MACE-MPA-0 (machine-learned potential) run on La5YAu4Zn2 in I4mm (remark: without LO-TO splitting) finished: highest phonon wavenumber at q = 0 (without LO–TO splitting) = 119 cm^-1
rVV10 run on TlSiS3 in P-31m, +1.5% biaxial strain in the (0001) plane (remark: without LO-TO splitting) finished: highest phonon wavenumber at q = 0 (without LO–TO splitting) = 480 cm^-1
MACE-MPA-0 (machine-learned potential) run on Cs2CdS2 in Ibam (remark: without LO-TO splitting) finished: highest phonon wavenumber at q = 0 (without LO–TO splitting) = 247 cm^-1
HSEsol run on YScSb in P4/nmm, no. 129 (remark: without LO-TO splitting) finished: highest phonon wavenumber at q = 0 (without LO–TO splitting) = 267 cm^-1
PET-OMAD-S (machine-learned potential) run on InGaAsBi in P3m1, no. 156 (remark: without LO-TO splitting) finished: highest phonon wavenumber at q = 0 (without LO–TO splitting) = 224 cm^-1
DFT (PBEsol) run on Lu6As2PSb3 in C2/m, on the lattice of La6As2PSb3 (remark: without LO-TO splitting) finished: highest phonon wavenumber at q = 0 (without LO–TO splitting) = 169 cm^-1
r2SCAN meta-GGA run on Mg4Au4GaSn3 in P-43m (remark: without LO-TO splitting) finished: highest phonon wavenumber at q = 0 (without LO–TO splitting) = 238 cm^-1
PET-MAD-S 1.6+D3(BJ) (machine-learned potential) run on MgHfF6 in Fm-3m (remark: without LO-TO splitting) finished: highest phonon wavenumber at q = 0 (without LO–TO splitting) = 656 cm^-1
DFT (PBEsol) run on HfMoC in Fmmm, no. 69 (remark: without LO-TO splitting) finished: highest phonon wavenumber at q = 0 (without LO–TO splitting) = 544 cm^-1
CHGNet 0.3.0 (machine-learned potential) run on KSmSe₂ in R3̄m, no. 166, pressurized to 0.5 GPa (remark: without LO-TO splitting) finished: highest phonon wavenumber at q = 0 (without LO–TO splitting) = 134 cm^-1
DFT (PBEsol) run on Hf₂TiRu₃Fe₃Sn₃ in Imm2, no. 44, at the lattice parameters of Hf₂TiRu₃Fe₃Ge₃ (remark: without LO-TO splitting) finished: highest phonon wavenumber at q = 0 (without LO–TO splitting) = 306 cm^-1
DFT-LDA run on TiNi₂Pb in Fm3̄m, no. 225 (remark: without LO-TO splitting) finished: highest phonon wavenumber at q = 0 (without LO–TO splitting) = 193 cm^-1
r²SCAN+D3(BJ) run on GeBiTe3 in R-3 (remark: without LO-TO splitting) finished: highest phonon wavenumber at q = 0 (without LO–TO splitting) = 289 cm^-1
r2SCAN meta-GGA run on Cs₂SeCl₄Br₂ in I4/mmm, no. 139, (001)-plane biaxial strain: +3%, cell clamped out of plane (remark: without LO-TO splitting) finished: highest phonon wavenumber at q = 0 (without LO–TO splitting) = 257 cm^-1
DFT (PBEsol) run on CaPdCuGa₂ in I4̄m2, no. 119 (remark: without LO-TO splitting) finished: highest phonon wavenumber at q = 0 (without LO–TO splitting) = 229 cm^-1
r2SCAN meta-GGA run on ordered Ga₀.₅Al₀.₅N in P4/mmm, no. 123, pressurized to 3 GPa (remark: without LO-TO splitting) finished: highest phonon wavenumber at q = 0 (without LO–TO splitting) = 686 cm^-1
SevenNet-0 (machine-learned potential) run on TiNi₂ in Cmcm, no. 63, -1% strain applied along the [010] axis (remark: without LO-TO splitting) finished: highest phonon wavenumber at q = 0 (without LO–TO splitting) = 275 cm^-1
r2SCAN meta-GGA run on RhAl₃S₆ in R3̄, no. 148, -0.8% strain applied along the [0001] axis (remark: without LO-TO splitting) finished: highest phonon wavenumber at q = 0 (without LO–TO splitting) = 400 cm^-1
PET-OMAD-S (machine-learned potential) run on Mg2SiSeS3 in P1 (remark: without LO-TO splitting) finished: highest phonon wavenumber at q = 0 (without LO–TO splitting) = 511 cm^-1
HSE06 hybrid DFT run on TiSe in P63/mmc (remark: without LO-TO splitting) finished: highest phonon wavenumber at q = 0 (without LO–TO splitting) = 277 cm^-1
HSE06 hybrid DFT run on Na2Ga2OSe3 in C2 (remark: without LO-TO splitting) finished: highest phonon wavenumber at q = 0 (without LO–TO splitting) = 630 cm^-1
HSE03 run on CdSc₂S₄ in P4̄2m, no. 111 (remark: without LO-TO splitting) finished: highest phonon wavenumber at q = 0 (without LO–TO splitting) = 346 cm^-1
DFT (PBEsol) run on Ta₂CN in P3m1, no. 156, (0001)-plane biaxial strain: -3%, cell clamped out of plane (remark: without LO-TO splitting) finished: highest phonon wavenumber at q = 0 (without LO–TO splitting) = 765 cm^-1
r2SCAN meta-GGA run on Co₃Al₂Ge₂ in Immm, no. 71, at the lattice parameters of Co₃Ga₂Ge₂ (remark: without LO-TO splitting) finished: highest phonon wavenumber at q = 0 (without LO–TO splitting) = 376 cm^-1